[LDA (VWN)] Ti2WCu6 [P6/mmm], at 4.5 GPa: density of states within about 0.2 eV of the Fermi level = 0.358 states/eV per atom
[r2SCAN+rVV10] Hf3VS4Te4 [P3m1]: volume = 25.7 Å³/atom